When monoclinic MgCdHg$_2$SeTe$_3$ [Cm, No. 8] is calculated with MACE-MPA-0+D3(BJ) (machine-learned potential), the shear modulus (Hill average) is 11.91 GPa, the Young's modulus (Hill average) is 32.52 GPa, the highest zone-centre vibration of the computed cell is 257.3 cm⁻¹, the energy of mixing from MgCd3SeTe3 and MgHg3SeTe3 in the Cm structure is -1.801 meV/atom, the Poisson's ratio (Hill average) is 0.365 and the longitudinal speed of sound in a polycrystal is 2.993 km/s.
We ran PET-OMAD-S (machine-learned potential) on hexagonal intermetallic TiIrPt [P6$_3$/mmc, No. 194] and found that its shear modulus (Hill average) is 96.20 GPa, its Young's modulus (Hill average) is 256.1 GPa, its elastic constant C11 is 409.6 GPa, its elastic constant C12 is 242.6 GPa, its elastic constant C13 is 123.4 GPa and its elastic constant C33 is 478.1 GPa.